Calculated properties

r2SCAN+rVV10//rev-vdW-DF2 gives conversion of adsorbed Mo((CH$_3$)$_3$CN)2(N(CH$_3$)$_2$)2 into Mo(CH$_3$C(CH$_2$)(CH$_3$)N)((CH$_3$)$_3$CN)(N(CH$_3$)$_2$)2* plus adsorbed H on Mo(321), NH precoverage 9.0 nm⁻² (slab cell with a surface area of 1.67 nm²) (remark: the same calculation in rev-vdW-DF2 missed its lab check on clean surfaces' barriers; the layer rearranges into a higher form than its reference, and a lower one may exist; it may split as it lands; the barrier may be far too high, as the path may not begin at the reactant's lowest pose; the search may have missed a lower arrangement of the layer) an energy barrier for the surface reaction from the adsorbed initial state of 2.36 eV. RPBE//rev-vdW-DF2 gives the dmbd (2,3-dimethylbutadiene) H-loss step Ru(dmbd)(CO)$_3$* → Ru(CH$_3$C(CH)C(CH$_2$)CH$_3$)(CO)$_3$* + H* on Ru(0001) precovered with 3.8 NH per nm² (1.59 nm² cell, dmbd: 2,3-dimethylbutadiene) (remark: a ligand is bound by another atom than usual; DFT didn't follow the whole path) an energy barrier for the surface reaction from the adsorbed initial state of 0.79 eV. rev-vdW-DF2 predicts that SiCl$_2$I_ad → SiClI_ad + Cl_ad on TiSi$_2$(021) (C49 phase, Si termination, axes b > c > a) (remark: this method missed its lab check; the surface itself rearranges; a bond is so stretched that an adsorbate may be little more than its pieces; further bonds break past the saddle) has an energy barrier for the surface reaction from the adsorbed initial state of 0.02 eV. r2SCAN+rVV10//rev-vdW-DF2 predicts that the reaction C2H5* → CH3CH* + H* on Rh(100) (remark: the same calculation in rev-vdW-DF2 missed its lab check) has an energy barrier for the surface reaction from the adsorbed initial state of 0.25 eV. r2SCAN+rVV10//rev-vdW-DF2 gives CO$_2$* scission to CO* + O* on Si-terminated Mo$_3$Si (110) precovered by 17.0 O nm⁻² (slab cell with a surface area of 1.35 nm²) (remark: the same calculation in rev-vdW-DF2 missed its lab check on clean surfaces' barriers; the surface itself rearranges; the layer rearranges into a lower form than its reference; an adsorbed state may be short-lived; the layer has a lower arrangement that the search missed; counts from the reactant's rearranged layer; the top may be too high, as its layer is in a higher form than the reactant's; the search may have missed a lower arrangement of the layer; may include a further rebuilding of the surface) an energy barrier for the surface reaction from the adsorbed initial state of 1.77 eV. rev-vdW-DF2 predicts that Si$_3$H$_8$(ads) → SiH$_3$SiH$_2$SiH$_2$(ads) + H(ads) on NbSi$_2$(10$\bar{1}$2) (Si termination, Si precoverage 13.7 nm⁻²) (slab cell with a surface area of 1.53 nm²) (remark: this method missed its lab check on clean surfaces' barriers; the layer has a lower arrangement that the search missed) has an energy barrier for the surface reaction from the adsorbed initial state of 0.70 eV, an activation energy of the reverse reaction from the separately adsorbed products of 1.59 eV and a saddle-point energy with respect to the gaseous reactant of 0.10 eV. optB88-vdW//rev-vdW-DF2 gives the reaction Si2Cl6* → SiCl2SiCl3* + Cl* on Si-terminated tetragonal MoSi2(112) precovered with 1.8 C6H6 per nm² (1.65 nm² cell) (remark: the same calculation in rev-vdW-DF2 missed its lab check on clean surfaces' barriers) an energy barrier for the surface reaction from the adsorbed initial state of 0.65 eV and a saddle-point energy with respect to the gaseous reactant of -0.33 eV. RPBE//rev-vdW-DF2 gives the dissociation step O$_2$(a) → 2 O(a) over Ir(111) with an acac surface density of 3.1 nm⁻² (1.61 nm² cell, acac: acetylacetonate) (remark: the layer rearranges into a lower form than its reference; an adsorbed state may be short-lived; the layer has a lower arrangement that the search missed; counts from the reactant's rearranged layer; the search may have missed a lower arrangement of the layer) an energy barrier for the surface reaction from the adsorbed initial state of 0.09 eV. optB88-vdW//rev-vdW-DF2 gives the dissociation of adsorbed AlH$_2$(Me-amd) into adsorbed AlH$_2$ and adsorbed Me-amd on Co(0001) (Me-amd: N,N'-dimethylacetamidinate) (remark: the same calculation in rev-vdW-DF2 missed its lab check; only an estimate, as no saddle converged; a reactant or product has no intact minimum; further bonds break past the saddle) an energy barrier for the surface reaction from the adsorbed initial state of 1.49 eV and a saddle-point energy with respect to the gaseous reactant of -0.79 eV. optB88-vdW//rev-vdW-DF2 predicts that the reaction Ni(CH3N(CH3)CH2CHN(CH3)CH3)Cl2* → NiCl2* + CH3N(CH3)CH2CHN(CH3)CH3* on Al-terminated NiAl(100) (remark: the same calculation in rev-vdW-DF2 missed its lab check; the saddle has no imaginary mode on a rigid slab; an earlier saddle may be higher) has an energy barrier for the surface reaction from the adsorbed initial state of 0.24 eV. rev-vdW-DF2 predicts that the reaction C2H5* → CH3CH* + H* on Hf/N-terminated HfN(100) (remark: this method missed its lab check) has an energy barrier for the surface reaction from the adsorbed initial state of 1.46 eV. rev-vdW-DF2 predicts that the reaction Co(acac)* → Co(CH3C(O)CC(CH3)O)* + H* on Co/Si-terminated CoSi2(110) (acac: acetylacetonate) (remark: this method missed its lab check; the surface itself rearranges; DFT didn't follow the whole path) has an energy barrier for the surface reaction from the adsorbed initial state of 0.65 eV.